Computed values

With B3LYP-D4/C-PCM with 12 explicit outer waters, we obtain for aqueous [WO3(C2H3NO2)(H2O)]²⁻ (octahedral, singlet, ligand bound by 1 O on N and 1 carbonyl O; ligand, in any protonation state: acetohydroxamate) a mean bond length from W to the ligand's O on N of 2.054 Å, a mean bond length from W to the ligand's carbonyl O of 2.180 Å, a mean bond length from W to oxo of 1.786 Å, a mean bond length from W to water of 2.407 Å, a number of hydrogen bonds donated to the outer waters of 2 and a number of hydrogen bonds accepted from the outer waters of 10.